Simulation summary

Task: estimate the r2SCAN result for rhombohedral Mn<sub>5</sub>Al<sub>8</sub> in R3m, #160 (remark: doubtful).
Answer: near-Fermi-level density of states (DOS, window half-width ≈ 0.4 eV) 0.531 states/eV per atom, spin polarization around the Fermi energy -22.53 % and largest local magnetic moment (spin contribution) 2.502 Bohr magnetons

Q: What does PBEsol give for D019 Ti<sub>3</sub>Sn(0001) (4.7 Å film)?
A: The workfunction is 4.34 eV.

Task: estimate the r2SCAN result for monoclinic Au<sub>2</sub>Ag<sub>8</sub>In(100) in C2/m, #12 (14.2 Å film).
Answer: mean distance to the closest neighbouring atom 2.847 Å, extent of the slab's atomic coordinates along the surface normal 13.31 Å and smallest interatomic separation 2.761 Å

Q: What does optB86b-vdW give for As<sub>Sn</sub> in rutile SnO<sub>2</sub> in P4<sub>2</sub>/mnm, #136 (1 in 8) (remark: doubtful: it includes the strain energy of another functional's geometry)?
A: The ΔE<sub>sub</sub> is 2.68 eV.

Q: What does PBEsol give for neutral Zn<sub>Co</sub> (next to 6 Co, 5 Si and 2 Zn) in rhombohedral Co<sub>4</sub>ZnSi<sub>3</sub> in R3, #146 (32-atom cell, from the pure elements)?
A: The formation energy E<sub>f</sub> is 1.04 eV.

Task: estimate the BLYP result for Mg substituting for Ti in TiCuAl6 in P4/mmm (1 in 4).
Answer: near-Fermi-level density of states (DOS, window half-width ≈ 0.4 eV) 0.452 states/eV per atom

Q: What does PBEsol give for cubic NbMoCr<sub>4</sub> in F-43m, #216?
A: The near-Fermi-level density of states (DOS, window half-width ≈ 0.4 eV) is 1.290 states/eV per atom.

Q: What does DD-RSH-CAM give for S<sub>O</sub> (site 5 of 8) in monoclinic BaHf<sub>2</sub>O<sub>5</sub> in C2/m, #12 (1 in 30)?
A: The calculated maximum gap around the Fermi energy is 5.312 eV and the calculated energy gap between occupied and unoccupied states is 5.312 eV.

Q: What does TASK give for a slab model of the (100) surface of Al<sub>2</sub>BP<sub>3</sub> (about 7 Å thick (on the ordered crystal's own axes))?
A: The electron affinity χ is 4.40 eV.

Task: estimate the PBEsol result for the (11-20) surface of KPF6 in R-3 (11.0 Å film).
Answer: E<sub>surf</sub> 0.07 J/m2

Q: What does HSE06 give for tetragonal SnSi<sub>2</sub>As<sub>4</sub> in P-42m, #111?
A: The calculated maximum gap around the Fermi energy is 0.308 eV and the calculated energy gap between occupied and unoccupied states is 0.308 eV.

Task: estimate the HSE06 result for trigonal KRuTeO<sub>6</sub>(11-20) in P312, #149 (10.4 Å film) (remark: not the ground state).
Answer: mean distance to the closest neighbouring atom 1.962 Å, extent of the slab's atomic coordinates along the surface normal 10.35 Å and smallest interatomic separation 1.663 Å

Q: What does r2SCAN give for Se<sub>P</sub> (site 2 of 5) in monoclinic InAl<sub>4</sub>P<sub>5</sub> in Cm, #8 (20% Se)?
A: The calculated maximum gap around the Fermi energy is 1.809 eV and the calculated energy gap between occupied and unoccupied states is 0.000 eV.

Task: estimate the HSE06 result for a slab model of the (010) surface of Ba<sub>4</sub>Ag<sub>2</sub>N (about 12 Å thick (on the ordered crystal's own axes), with Pb for the outermost Ba).
Answer: workfunction 2.91 eV

Q: What does r2SCAN-L give for neutral B<sub>i</sub> in monoclinic Al<sub>3</sub>B<sub>5</sub>N<sub>5</sub>P<sub>3</sub> in Cm, #8 (32-atom cell) (remark: doubtful)?
A: The net spin magnetisation per cell is 0.010 Bohr magnetons and the largest local magnetic moment (spin contribution) is 0.008 Bohr magnetons.

Task: estimate the vdW-DF3-opt1 result for tetragonal VWSn(101) in I4/mmm, #139 (12.5 Å film) (remark: doubtful: it includes the strain energy of another functional's geometry).
Answer: E<sub>surf</sub> 2.24 J/m2